Simulation summary

[hybrid DFT (HSE06)] lithiophilite (LiMnPO₄): calculated minimum direct band gap = 5.52 eV
[DFT (r2SCAN)] BaPt₆Si₄ (P1, No. 1): interband ε2 at 0.5 eV = 70, interband ε2 at 0.75 eV = 51, interband ε2 at 1 eV = 35, interband ε2 at 1.25 eV = 29, interband ε2 at 1.5 eV = 23, interband ε2 at 2 eV = 16